Simulation summary

Within r2SCAN meta-GGA, the (041) surface of Hf5Rh2In4 in Pbam is found to have a work function of 4.11 eV.

Within DFT (PBEsol), a (110)-oriented surface of Zr<sub>5</sub>AlSn<sub>2</sub> in I4/mcm is found to have a work function of 4.32 eV.

A (201)-oriented surface of PdCu<sub>5</sub>Al<sub>2</sub> in Pbam was studied in r2SCAN meta-GGA, where its work function equals 4.84 eV.

A (0001)-oriented surface of FeNb<sub>3</sub>S<sub>6</sub> in P6<sub>3</sub>22 was studied in r2SCAN meta-GGA, where its work function equals 4.36 eV.

A (20-1)-oriented surface of Pd<sub>13</sub>Te<sub>2</sub> in C2/m was studied in r2SCAN meta-GGA, where its work function equals 4.74 eV.

A (411)-oriented surface of Sr<sub>3</sub>Cu<sub>4</sub>Zn<sub>4</sub> in Immm was studied in r2SCAN meta-GGA, where its work function equals 3.04 eV.

The (110) surface of Zr3Rh5 in Cmcm was studied in r2SCAN meta-GGA, where its work function equals 3.65 eV.

A (210)-oriented surface of FeB-type zirconium monogermanide was studied in r2SCAN meta-GGA, where its work function equals 4.12 eV.

Within r2SCAN meta-GGA, a (11-23)-oriented surface of Mg<sub>2</sub>Pd<sub>3</sub>In in R-3m is found to have a work function of 4.00 eV.

A (11-20)-oriented surface of HfTiAl in P6<sub>3</sub>/mmc was studied in r2SCAN meta-GGA, where its work function equals 4.41 eV.

Within r²SCAN+rVV10, a (100)-oriented surface of TlBi<sub>2</sub>Te in P4/mmm is found to have a work function of 3.89 eV.

A (110)-oriented surface of tetragonal pentamolybdenum trisilicide in I4/mcm was studied in r2SCAN meta-GGA, where its work function equals 4.78 eV.

A (10-11)-oriented surface of Fe<sub>2</sub>Zn in P-3m1 was studied in r²SCAN+rVV10, where its work function equals 4.01 eV.

Within r2SCAN meta-GGA, the (001) surface of ZrNbSi in I4/mmm is found to have a work function of 3.00 eV.

The (110) surface of Yb3Sn5 in Cmcm was studied in r2SCAN meta-GGA, where its work function equals 4.33 eV.

A (221)-oriented surface of L12 trinickel silicide (spin-restricted) was studied in r2SCAN meta-GGA, where its work function equals 4.72 eV.

A (011)-oriented surface of PaSc<sub>2</sub>Fe in Cmcm (spin-restricted) was studied in r2SCAN meta-GGA, where its work function equals 3.82 eV.

Within r²SCAN+rVV10, a (110)-oriented surface of Cs<sub>2</sub>Rb<sub>2</sub>O in Pbam is found to have a work function of 2.18 eV.

As measured, Ti2O3 (R-3c) has a work function of 3.9 eV (single crystal, (10-12) face, UHV cleaved). Within r2SCAN meta-GGA, a (01-12)-oriented surface of α-titanium(III) oxide is found to have a work function of 2.93 eV.

A (103)-oriented surface of Hf<sub>2</sub>Ta<sub>2</sub>Rh in I4/mmm was studied in r2SCAN meta-GGA, where its work function equals 3.86 eV.

Within r2SCAN meta-GGA, a (210)-oriented surface of MnNiSn in F-43m is found to have a work function of 4.35 eV.

A (100)-oriented surface of Mg<sub>2</sub>MnPd<sub>6</sub> in Pnma was studied in r2SCAN meta-GGA, where its work function equals 4.32 eV.

The (010) surface of MnAu5 in Pmmn was studied in r2SCAN meta-GGA, where its work function equals 4.86 eV.

Within r2SCAN meta-GGA, a (31-42)-oriented surface of La<sub>6</sub>ZrO<sub>12</sub> in R-3 is found to have a work function of 4.46 eV.